| formula | symmetry | system | functional | remark | valence band maximum below the vacuum level [eV] |
|---|---|---|---|---|---|
| vacancy-ordered double perovskite Cs2SnCl6 | Fm-3m | (111) surface, 12.4 Å film | HSE06@PBE | - | 7.8 |
| ZrSiC2 | P63mc | (11-20) surface, 6.7 Å film | DFT-PBEsol | - | 3.7 |
| Na3AlGeSe(010) slab | Ima2, orthorhombic | 6.9 Å slab | PBEsol+D3(BJ) | - | 2.2 |
| zircon-type calcium chromate(VI) | - | (110) slab, 10.4 Å slab | r2SCAN+rVV10 | doubtful | 7.8 |
| ordered GaSe0.5S0.5 | P-3m1, trigonal | two-dimensional structure, 1-layer | PBEsol+D3(BJ) | doubtful | 5.7 |
| 4H-carborundum(10-10) slab | - | H-terminated 10.7 Å slab | DFT (r2SCAN) | - | 5.2 |
| AgCuAl2O4(11-20) slab | P-6m2, hexagonal | 5.8 Å slab | PBE+D4 | - | 4.8 |
| MgZn2O3 | Imm2 | (010) surface, 19.6 Å film | hybrid DFT (HSE06) | - | 7.1 |
| Ta2O5 | Cmmm | (110) surface, 11.0 Å film | PBE0@PBE | - | 8.1 |
| CdI2 | - | sheet, under +2.25% of biaxial strain in its plane | DFT-PBE | - | 6.4 |
| Janus SnSSe | P3m1, trigonal | two-dimensional structure, thickness of 2 layers | PBE+D3 | doubtful | 6.3 |
| rutile hafnium(IV) oxide(110) slab | - | 10.4 Å slab | r2SCAN+rVV10 | - | 7.2 |